{"formula": "Li5Ni3O8", "sg": "Cm", "xc": "HSE06", "calculated band gap [eV]": 2.20}
{"formula": "MgCu₅Al₂", "sg": "P4/mmm", "xc": "PBE", "formation enthalpy [eV/atom]": -0.17}
{"formula": "Sr2Mn2CuAs2O2", "sg": "I-4m2", "xc": "r2SCAN", "volume [Å³/atom]": 17.0}
{"formula": "Lu₃Os₄Ge₂", "sg": "P6̄2m", "xc": "r2SCAN", "formation enthalpy [eV/atom]": -0.46}
{"formula": "H₃₀Si₁₄C₆O₂₅", "sg": "R3̄", "xc": "r2SCAN", "total magnetic moment per atom [μB per atom]": 0.00}
{"formula": "Li₂LaGaS₄", "sg": "I4̄2m", "xc": "r2SCAN", "total magnetic moment per atom [μB per atom]": 0.00}
{"formula": "Th₃HfSb₅", "sg": "P6₃/mcm", "xc": "r2SCAN+rVV10", "formation enthalpy [eV/atom]": -0.95}
{"formula": "La2MgHfO6", "sg": "P21/c", "xc": "r2SCAN", "mass per unit volume [g/cc]": 7.28, "energy relative to competing phases [meV/atom]": -3, "cohesive energy E_c [eV/atom]": 6.93}